DFT results

At the optB88-vdW//rev-vdW-DF2 level, the reaction SiClN(C(CH3)(NCH(CH3)2))(CH(CH3)2)* → SiN(C(CH3)(NCH(CH3)2))(CH(CH3)2)* + Cl* on Co/Si-terminated CoSi(100) (remark: the same calculation in rev-vdW-DF2 missed its lab check) shows an activation barrier relative to the adsorbed reactant of 0.29 eV.
At the transition-state theory on optB88-vdW//r2SCAN+rVV10 level, the reaction MoCl5 → MoCl4* + Cl* at a full inhibitor layer of butylphosphonic acid (bound by BuPO3H2 → PC4H10O3* + H*; 3.8 per nm²), less one molecule per cell, on bare C54-TiSi2(001) (1.57 nm² cell, gas at 10 Pa) (remark: not checked against measurements; an unconfirmed saddle; other bonds change too; the adsorbed precursor is ionized, so this holds only at about one per cell; the slab has a lower form; with estimated vibrations) shows a lg(r$_{net}$ / s⁻¹) per site, competing pathways excluded, T = 250 °C of 4.1, a lg(r$_{net}$ / s⁻¹) per site, competing pathways excluded, T = 400 °C of 4.1 and a lg(r$_{net}$ / s⁻¹) per site, competing pathways excluded, T = 550 °C of 4.0.
According to DFT-HSE06, Cr adsorbed on free-standing single-layer 2H-WSe$_2$ (remark: such sites, shapes and spins missed their lab check) has a net spin magnetic moment (q = +1) of 5 μ_B, a d$_{min}$(Cr–Se) in charge state +1 of 2.59 Å, a height of chromium above the surface atomic plane of the 2D layer (charge state +1) of 1.70 Å, a Bader charge of the Cr atom in charge state +1 of 0.81 e, a net spin magnetic moment (q = 0) of 6 μ_B and a d$_{min}$(Cr–Se) in charge state 0 of 2.77 Å.
At the DFT-r2SCAN level, Re at the Σ5 (001) twist grain boundary in bcc Mo (0.99 nm² per solute atom) (remark: not checked against measurements) shows a FS segregation energy with the solute in its most stable site on either fracture surface, substitutional site in bulk Mo as zero (negative = bound) of -0.15 eV.
According to ωB97M-V/SMD//B3LYP-D4 with no outer waters, [MoO$_3$(C$_6$H$_4$NO$_2$)(OH)]²⁻ in aqueous solution (distorted octahedral, singlet, ligand bound by 1 carboxyl O and 1 ring N; ligand, in any protonation state: picolinate) has a HOMO energy of -9.488 eV, an energy of the lowest unoccupied molecular orbital (which may be diffuse) of 0.453 eV, a continuum solvation free energy ΔG$_{solv}$ of -885.6 kJ mol⁻¹ and a dipole moment about the center of mass of 18.12 D.
According to PBE0-D3(BJ)//ωB97X-D3(BJ), the process SeI$_2$(g) + e⁻ → SeI(g) + I⁺(g) + 2e⁻ (remark: not checked against measurements) has a thermochemical threshold at 0 K of 11.93 eV.
According to scalar-relativistic r2SCAN, an isolated Y⁰–Au⁰ atom pair (most stable electronic state found) has an energy spacing of the two most stable electronic configurations identified at an interatomic distance of 1.8 Å of 0.07 eV, an energy spacing of the two most stable electronic configurations identified at an interatomic distance of 2 Å of 0.25 eV and an energy spacing of the two most stable electronic configurations identified at an interatomic distance of 2.2 Å of 0.26 eV.
According to r2SCAN+rVV10, polar orthorhombic (Pca21) HfO2 with Al on 3.12% of the cation sites, Gd on 3.12% of the cation sites and compensating vacancies on 1.56% of the O sites (stress-free, one quasi-random Hf30AlGdO63 cell, lowest unconstrained path found for polarization reversal in 32 formula units) (remark: not checked against measurements) has a switching barrier E$_b$ of 44.0 meV per formula unit.